First-principles data

- face-centered cubic argon: PET-OMat-S+D3(BJ) (machine-learned potential) volume 39.1 Å³ per atom
- Li₂O₆SiTe (R3): HSE06 lattice parameter a 4.883 Å, cell parameter along the c axis 14.37 Å, mass per unit volume 4.461 g/cm³, mean NN distance 1.848 Å
- PdNi6Ag2In3 (P3m1): PET-OMat-S (machine-learned potential) lowest optical-branch frequency at the BZ center (negative for an imaginary mode) 34.04 cm⁻¹
- Pt₂Se₆Te (P3̄1m): PBEsol polycrystalline Poisson's ratio ν (Hill average) 0.301, polycrystalline longitudinal sound velocity 3.312 km/s, polycrystalline transverse sound velocity 1.766 km/s, θD^el 211.6 K